DFT results

Calculations on Mn4 N3 (P4/mmm) with r²SCAN yield a formation energy of -0.57 eV per atom.